Formula & Functional & Remark & Result \\
\hline
a single Ru adatom on fcc Co(100) & transition-state theory on RPBE & the same calculation in r2SCAN+rVV10 missed its lab check on barriers; the prefactor is assumed, and may be tenfold off & site-exchange rate per path with a top-layer atom, 25 °C 1.6e-05 s⁻¹; site-exchange rate per path with a top-layer atom, 100 °C 0.047 s⁻¹; site-exchange rate per path with a top-layer atom, 250 °C 410 s⁻¹; site-exchange rate per path with a top-layer atom, 400 °C 63000 s⁻¹ \\
single Cu adatom on Cu(100) with 25% of the surface-layer atoms replaced by Sb & transition-state theory on RPBE with r2SCAN+rVV10's prefactor & not checked against measurements; the adatom is metastable, as it's lower once it enters or rearranges the surface; the added element's arrangement is assumed; the prefactor is assumed, and may be tenfold off; only a scale, as the barrier is under 3 kT & site-exchange rate per path with a top-layer atom, 400 °C 2.2e+11 s⁻¹ \\
a single Mo adatom on W(110) with Ge in a quarter of its top layer & transition-state theory on RPBE with r2SCAN+rVV10's prefactor & not checked against measurements; the adatom is metastable, as it's lower once it enters or rearranges the surface; the added element's arrangement is assumed; the prefactor is assumed, and may be tenfold off & site-exchange rate per path with a top-layer atom, 25 °C 9e+06 s⁻¹; site-exchange rate per path with a top-layer atom, 100 °C 1.1e+08 s⁻¹; site-exchange rate per path with a top-layer atom, 250 °C 1.8e+09 s⁻¹; site-exchange rate per path with a top-layer atom, 400 °C 8.3e+09 s⁻¹ \\
single Cu_ad on Cu-substituted Mo(110) (top-layer Cu atomic fraction 0.25) & transition-state theory on PBEsol with r2SCAN+rVV10's prefactor & not checked against measurements; the added element's arrangement is assumed; the prefactor is assumed, and may be tenfold off & site-exchange rate per path with a top-layer atom, 25 °C 9.2e-05 s⁻¹; site-exchange rate per path with a top-layer atom, 100 °C 0.19 s⁻¹; site-exchange rate per path with a top-layer atom, 250 °C 1100 s⁻¹; site-exchange rate per path with a top-layer atom, 400 °C 140000 s⁻¹ \\
a single Cu adatom on Ta(110) with Ni in a quarter of its top layer & transition-state theory on RPBE with PBEsol's prefactor & not checked against measurements; the added element's arrangement is assumed; the prefactor is assumed, and may be tenfold off & site-exchange rate per path with a top-layer atom, 25 °C 9.2 s⁻¹; site-exchange rate per path with a top-layer atom, 100 °C 1900 s⁻¹; site-exchange rate per path with a top-layer atom, 250 °C 780000 s⁻¹; site-exchange rate per path with a top-layer atom, 400 °C 2.2e+07 s⁻¹ \\